formula	symmetry	system	functional	result	measured
Pd5CdAs	P4/mmm	-	r²SCAN	magnetization M 0.0 Bohr magnetons per atom	-
Co₄Ge₃Sb₆Te₃	#148	temperature: 300	r²SCAN	lattice thermal conductivity along the c axis at 300 K (BTE, r2SCAN) 5.15 W m-1 K-1	CoSb1.5Ge0.75Te0.75 (alloy, skutterudite): thermal conductivity = 3.82 W/(m K) (298 K, lattice part)
BaRbAsSe₄	#62	-	HSE	theoretical Eg (direct) 1.90 eV	-
AuHf₂C	#194	-	r²SCAN	spin polarization of the current (negative for minority spin) 0.00 %; smallest principal plasma frequency 3.50 eV; largest plasma energy ħω_p along any direction 4.20 eV; ρλ 12.2 10⁻¹⁶ Ω m²; best-axis ρλ product 11.1 10⁻¹⁶ Ω m²; ρλ figure of merit along the least favorable axis 15.0 10⁻¹⁶ Ω m²	-
Tl₂O	#164	-	HSE06+D3	theoretical VBM–CBM gap 0.7 eV	-
Hf₂O₃	#115	-	r²SCAN	300 K resistivity of 8-nm-wide square nanowires calculated with the r²SCAN functional 138.7 μΩ·cm	-
altaite (PbTe)	-	-	r²SCAN, of the electrons alone, at long wavelengths	linear birefringence 0.000; refraction index 4.827	refractive index = 5.5 (infrared, over 3.5-40 um)
Zn₇MgTe₈	#216	-	r²SCAN+rVV10	average volume per atom 29 Å³ per atom	-